Crystal & Space group & Case & Theory & Cell volume per atom [Å3/atom] \\
\hline
tetragonal ordered Si0.125Ge0.875 & P-4m2 & under 4.5 GPa pressure & Tersoff (force field) & 21.2 \\
tetragonal Br4CaK2 & I4/mmm & - & PET-OMat-S (machine-learned potential) & 38.9 \\